Calculated properties

Y2NiCu3 [#25]
functional: DFT-r2SCAN
absorption cross section per unit volume of a small sphere in water from 400 to 700 nm: 21 μm²/μm³
absorption cross section per unit volume of a small sphere in water from 700 to 1350 nm: 4.7 μm²/μm³

Tl2VF6 [#71]
functional: r2SCAN+U
total magnetic moment per atom: 0.11 μB per atom

LiIn [Fd-3m]
functional: DFT-r2SCAN
Fermi-level DOS projected onto In 5s orbitals (per eV per In atom): 0.091
Fermi-level DOS projected onto In 5p orbitals (per eV per In atom): 0.13

LiPdPt6 [Fm-3m]
functional: DFT-r2SCAN
DOS at the Fermi level (SOC included): 1.03 per eV per atom